Calculated properties

- KNaHg2Br6 (R-3), (11-20) surface, 10.7 Å film: HSE06 (remark: doubtful: the cells may differ in a second way, such as a distortion that only some of them made, so their differences needn't come from the stated change) specific surface energy 0.01 J/m2
- hexagonal InN(10-10) slab, slab thickness = 12.3 Å: SCAN (remark: doubtful: it includes the strain energy of another functional's geometry) specific surface energy 1.44 J/m2
- orthorhombic Ag2 Ge1 S1 Te2(100) slab (Cmc2_1), slab thickness = 13.0 Å: GGA-PBEsol specific surface energy 0.13 J/m2
- monoclinic Mg1 Se4 Te1 Zn4(010) slab (Cm), slab thickness = 8.2 Å: r²SCAN specific surface energy 0.40 J/m2
- rhombohedral As3 B1 Ga4 Sb2(11-20) slab (R3m), slab thickness = 8.0 Å: vdW-DF3-opt2 (remark: doubtful: it includes the strain energy of another functional's geometry) specific surface energy 0.66 J/m2
- monoclinic ScOF(010) slab, slab thickness = 10.2 Å: r²SCAN specific surface energy 2.22 J/m2
- triclinic Ba2 Ca3 Sr2(010) slab (P-1), slab thickness = 17.0 Å: PET-OMAD-S (machine-learned potential) specific surface energy 0.35 J/m2
- rhombohedral Mg2 Pb3 S4 Se1(11-20) slab (R-3m), slab thickness = 4.0 Å: GGA-PBEsol specific surface energy 0.28 J/m2
- hexagonal N3 Nb2 Ti1(11-20) slab (P-6m2), slab thickness = 4.4 Å: r²SCAN specific surface energy 2.99 J/m2
- Ca3N2 (P-3m1), (11-20) surface, 9.6 Å film: HSE06 (remark: doubtful: the cells may differ in a second way, such as a distortion that only some of them made, so their differences needn't come from the stated change) specific surface energy 1.03 J/m2
- monoclinic Rb2 Se4 Sn2 Sr1(100) slab (C2/m), slab thickness = 7.9 Å: LAK (remark: doubtful: it includes the strain energy of another functional's geometry) specific surface energy 0.15 J/m2
- rhombohedral Al4 Co1 Cu2(11-20) slab (R-3m), slab thickness = 6.9 Å: r2SCAN+rVV10 (remark: doubtful: it includes the strain energy of another functional's geometry) specific surface energy 1.59 J/m2